[r2SCAN meta-GGA] rocksalt potassium hydride (100), outermost layer KH, subsurface KH: surface formation energy = 0.16 J/m^2
[r2SCAN meta-GGA] monoclinic calcium gallate (001), outermost layer 2 O, subsurface O, O, CaGa, CaGa, Ga, Ga, O, O, 2 O, 2 O, O, O, Ga, Ga, CaGa and Ga: surface formation energy = 1.50 J/m^2